Crystal, Symmetry, Functional, Result
Ba3MnN3, P63/m, DFT-r2SCAN, density 5.31 g/cm³; energy above competing phases -56 meV/atom; cohesive energy 4.21 eV/atom; states at Fermi level 0.33 per eV per atom
Co2S4Zn, C2/m, DFT-r2SCAN, density 4.71 g/cm³; energy above competing phases 157 meV/atom; cohesive energy 3.72 eV/atom
Br5Cs3Cu2, Cmcm, r2SCAN+rVV10, density 4.34 g/cm³; energy above competing phases 21 meV/atom; cohesive energy 3.17 eV/atom
AsFeNa, P4/nmm, r2SCAN+rVV10, density 4.58 g/cm³; energy above competing phases -57 meV/atom; cohesive energy 3.43 eV/atom
FeNaO3Rb, Cmcm, r2SCAN+U, density 4.08 g/cm³; energy above competing phases 28 meV/atom
Li5Sn, Cmmm, DFT-r2SCAN, density 2.31 g/cm³; cohesive energy 2.15 eV/atom
TaCuAl, Cmcm, DFT-r2SCAN, density 10.50 g/cm³; cohesive energy 5.48 eV/atom; states at Fermi level 0.40 per eV per atom
NiAsP, Pmn21, DFT-r2SCAN, density 6.08 g/cm³; energy above competing phases 21 meV/atom; cohesive energy 3.97 eV/atom; states at Fermi level 0.32 per eV per atom